vacant Ga site near the interface of Al2O3 on a GaAs(001) substrate with Ga termination, 0.1 Å deep in GaAs, measured from interface 1 (upper cation-terminated (001) face of GaAs against Al2O3), 2 As + 3 O neighbours | DFT (r2SCAN) (remark: one site in one model; includes a wider rearrangement of the stack; not converged with the cell's size; the same calculation in HSE06 missed its lab check) | defect transition level (-1/-3) above E_V of GaAs 0.48 eV
H interstitial near the HfO2/GaAs(110) interface, 0.2 Å into the GaAs from interface 2, the lower (110) face of GaAs against HfO2, bonded to 1 O at charge +1, bonded to 2 Hf at charge -1 | TASK (remark: one site in one model; its depth differs with its charge; the same calculation in HSE06 missed its lab check) | defect transition level (+1/-1) above E_V of GaAs 0.49 eV